Crystal, Space group, System, Method, Remark, Result, experiment
orthorhombic tridymite (silicon(IV) oxide), "C222₁, No. 20", "(110) surface, thickness t = 13.2 Å", DFT (PBE), -, CBM depth below vacuum 4.94 eV, SiO2 (amorphous): electron affinity 0.9 eV (298 K)
cubic Ge₅C₃, "P4̄3m, No. 215", -, DFT (PBEsol), doubtful: it includes the strain energy of another functional's geometry, mixing energy relative to C and Ge in the Fd3̄m structure 646.6 meV/atom, -
monoclinic ordered GaP₀.₃₇₅As₀.₂₅Sb₀.₃₇₅, "Pm, No. 6", "substitutional tin impurity at the antimony site (site 3 of 3), 1 out of 6", DFT (PBE), -, a 7.140 Å; unit-cell parameter b 8.252 Å; c lattice constant 7.155 Å; mean dopant-site bond length (CN = 4) 2.639 Å; volumetric strain based on volume per atom -0.371 %, -
inverse spinel magnesium gallium oxide, "Imma, No. 74", "neutral hydrogen in an interstitial position, 28-site supercell", DFT (PBEsol), -, largest host-atom relaxation distance 0.251 Å, -
rock-salt strontium monoxide, -, "neutral strontium vacancy, 32-atom cell, O-rich growth conditions", MACE-MPA-0+D3(BJ) (machine-learned potential), -, ΔEf 0.82 eV, -
trigonal CoCu, "P3̄m1, No. 164", "(101̄0) surface, thickness t = 4.3 Å", DFT (PBE), doubtful: it includes the strain energy of another functional's geometry, E_surf 2.34 J m⁻², -
monoclinic BiIn₂SbTe₆, "Cm, No. 8", -, PBE+D3(BJ), -, a 19.85 Å; unit-cell parameter b 4.319 Å; c lattice constant 7.399 Å; theoretical density 7.003 g/cc; ⟨dNN⟩ 2.983 Å; cell angle beta (conventional cell) 97.53 °, -
monoclinic ordered Mg₀.₂₅Zn₀.₇₅S₀.₇₅Se₀.₂₅, "Pm, No. 6", -, TASK, -, orientationally averaged effective hole mass (harmonic average) 0.506 m₀, -